Formula & Symmetry & Case & Method & Remark & Substitution energy E_sub [eV] \\
\hline
SiGe & P-6m2 & Fe substituting for Si, 1 in 18 & GGA-PBE & - & 2.0 \\
cubic germanium nitride (Ge3N4) & I-43d, cubic & nitrogen-site carbon, 1 in 16 & GGA-PBEsol & - & 2.5 \\
ZrSiC2 & R3m & Al substituting for Si, 1 in 7 & r²SCAN & - & 0.7 \\
Sr2Sc2CAs2 & P-6m2 & N substituting for C, 1 in 4 & SevenNet-l3i5 (machine-learned potential) & doubtful: it relaxed to a cell whose proportions differ from the given one's by over 8% & -2.7 \\
trigonal Cd4Mg2S3Se3 & P-3m1, trigonal & sulfur-site arsenic (next to 6 Mg), 1 in 9 & GGA-PBE & doubtful & 2.7 \\
tetragonal BaLaCuBO5 & P4bm, tetragonal & copper-site indium, 1 in 4 & GGA-PBEsol & - & -1.1 \\
tetragonal ordered Cd0.5Hg0.5Te & P-4m2, tetragonal & tellurium-site selenium, 1 in 16 & rev-vdW-DF2 & - & -0.2 \\
rhombohedral Ge5Si & R3, rhombohedral & silicon-site gallium (site 2 of 2), 1 in 4 & PET-OMAD-S (machine-learned potential) & - & 0.0 \\
CaCu2SnSe4 & I-4 & Co substituting for Cu (site 1 of 2), 1 in 8 & MACE-MPA-0 (machine-learned potential) & - & 0.7 \\
tetragonal Sr2TiNbO6 & I4/m, tetragonal & strontium-site lanthanum, 1 in 6 & MACE-MPA-0 (machine-learned potential) & - & -0.2 \\
RuIr2NiSi8 & Cmmm & Ga substituting for Ir, 1 in 4 & GGA-PBEsol & - & 2.3 \\
GaAl4As5 & Cm & S substituting for As (next to 3 Al and 1 Ga), 1 in 15 & r²SCAN & doubtful: it includes the strain energy of another functional's geometry & 0.5 \\
orthorhombic LaB4C2 & Amm2, orthorhombic & lanthanum-site hafnium, 1 in 4 & LDA & doubtful: it includes the strain energy of another functional's geometry & 2.7 \\
tetragonal CoNiAl2 & P4/mmm, tetragonal & cobalt-site ruthenium, 1 in 8 & GGA-PBEsol & - & -0.2 \\
hexagonal ordered Ge1.5Si1.5N4 & P-6, hexagonal & silicon-site antimony, 1 in 6 & SCAN & doubtful: it includes the strain energy of another functional's geometry & 6.8 \\
tetragonal Ge2Si5C & I-4, tetragonal & silicon-site arsenic (next to 4 Si), 1 in 20 & GGA-PBE & doubtful & 0.2 \\
trigonal ordered W0.5Mo0.5Se0.5Te1.5 & P3m1, trigonal & tellurium-site arsenic (site 2 of 3), 1 in 12 & GGA-PBE & doubtful: it includes the strain energy of another functional's geometry & 0.5 \\
ZrCuSiAs & P4/nmm & Sn substituting for As, 1 in 8 & r²SCAN & - & 1.7 \\
Hf2Mo2CN & Cmmm & P substituting for N, 1 in 4 & GGA-PBEsol & - & 3.2 \\
monoclinic ordered YTa0.5Nb0.5O4 & C2, monoclinic & yttrium-site zirconium (site 2 of 2), 1 in 4 & PET-OMat-S (machine-learned potential) & - & 1.5 \\
hexagonal chromium disilicide & - & silicon-site tin, 1 in 18 & SevenNet-0+D3(BJ) (machine-learned potential) & - & 2.0 \\
MoAlB MAB phase & - & boron-site nitrogen, 1 in 10 & MACE-MPA-0 (machine-learned potential) & - & 2.6 \\
cubic palladium ditelluride (PdTe2) & Pa-3, cubic & tellurium-site arsenic, 1 in 16 & rev-vdW-DF2 & doubtful & 0.3 \\
cubic NaAg2 & Fd-3m, cubic & sodium-site indium, 1 in 8 & GGA-PBE & - & 0.4 \\